monoclinic Hg$_2$AuS$_2$F (C2) was studied in r2SCAN+D4, where its ρ equals 8.55 g cm⁻³ and its decomposition energy (negative if stable) equals 26 meV/atom.
Within DFT-PBE, tetragonal ScCoGa$_5$ (P4/mmm) is found to have a ρ of 6.58 g cm⁻³, a decomposition energy (negative if stable) of -24 meV/atom, an E$_{coh}$ per atom of 3.62 eV per atom and a D(E$_F$) of 0.32 per eV per atom.
tetragonal MnPtO$_4$ (I4$_1$md) was studied in DFT-r2SCAN, where its ρ equals 8.66 g cm⁻³, its decomposition energy (negative if stable) equals 20 meV/atom and its E$_{coh}$ per atom equals 4.68 eV per atom.
orthorhombic CsSrBr$_3$ (Pnma) was studied in DFT-r2SCAN, where its ρ equals 3.72 g cm⁻³ and its E$_{coh}$ per atom equals 3.59 eV per atom.
Within DFT-PBE, hexagonal TaCo$_3$B$_2$ (P6/mmm) is found to have a ρ of 10.63 g cm⁻³, a decomposition energy (negative if stable) of 31 meV/atom, an E$_{coh}$ per atom of 6.38 eV per atom and a D(E$_F$) of 0.50 per eV per atom.
Within DFT-PBE, hexagonal Ti$_3$FeBe$_3$Si$_2$ (P-62m) is found to have a ρ of 4.18 g cm⁻³, a decomposition energy (negative if stable) of 103 meV/atom, an E$_{coh}$ per atom of 5.01 eV per atom and a D(E$_F$) of 0.52 per eV per atom.
monoclinic Ba$_4$PbBi$_3$O$_{12}$ (P2/m) was studied in DFT-r2SCAN, where its ρ equals 7.98 g cm⁻³, its decomposition energy (negative if stable) equals 8 meV/atom, its E$_{coh}$ per atom equals 4.57 eV per atom and its D(E$_F$) equals 0.13 per eV per atom.
In the lab, Te2Br (Pnma) shows a density of 5.61 g/cm³ (single crystal, observed density, direct density measurement). Within rev-vdW-DF2, monoclinic Te$_2$Br (C2/m) is found to have a ρ of 5.38 g cm⁻³.
Within DFT-r2SCAN, tetragonal RbAgCu$_2$F$_6$ (P4/nbm) is found to have a ρ of 5.45 g cm⁻³, a decomposition energy (negative if stable) of 19 meV/atom and an E$_{coh}$ per atom of 3.63 eV per atom.
Within DFT-r2SCAN, tetragonal CaRe$_2$Si$_2$ (I4/mmm) is found to have a ρ of 9.01 g cm⁻³, an E$_{coh}$ per atom of 5.64 eV per atom and a D(E$_F$) of 0.57 per eV per atom.
trigonal CuNb$_3$S$_6$ (P3m1) was studied in DFT-r2SCAN, where its ρ equals 4.72 g cm⁻³, its decomposition energy (negative if stable) equals 3 meV/atom, its E$_{coh}$ per atom equals 5.22 eV per atom and its D(E$_F$) equals 0.45 per eV per atom.
tetragonal RbAlF$_4$ (I4/mcm) was studied in r2SCAN+rVV10, where its ρ equals 3.73 g cm⁻³, its decomposition energy (negative if stable) equals 11 meV/atom and its E$_{coh}$ per atom equals 5.04 eV per atom.
Within DFT-PBEsol, hexagonal NbRuAs (P-62m) is found to have a ρ of 9.86 g cm⁻³ and a D(E$_F$) of 1.39 per eV per atom.
hexagonal ordered Sr$_{0.5}$Ca$_{0.5}$GaAl (P-6m2) was studied in DFT-r2SCAN, where its ρ equals 3.51 g cm⁻³, its decomposition energy (negative if stable) equals 39 meV/atom, its E$_{coh}$ per atom equals 3.23 eV per atom and its D(E$_F$) equals 0.48 per eV per atom.
cubic LaRh$_2$In (Fm-3m) was studied in DFT-PBE, where its ρ equals 9.53 g cm⁻³, its decomposition energy (negative if stable) equals 60 meV/atom, its E$_{coh}$ per atom equals 5.06 eV per atom and its D(E$_F$) equals 0.52 per eV per atom.
When MnAlF5 (Ama2) is measured, the density is 3.52 g/cm³ (pycnometry). orthorhombic MnAlF$_5$ (Cmcm) was studied in DFT-r2SCAN, where its ρ equals 3.49 g cm⁻³, its decomposition energy (negative if stable) equals 15 meV/atom and its E$_{coh}$ per atom equals 5.04 eV per atom.